DFT results

Calculations on cubic Sr₂P₇I in P2₁3, No. 198 with r2SCAN and r2SCAN+rVV10 yield a low-frequency dielectric constant of 12.0.

Calculations on CsBiNb2O7 in Pmc21 with r2SCAN yield a low-frequency dielectric constant of 24.7.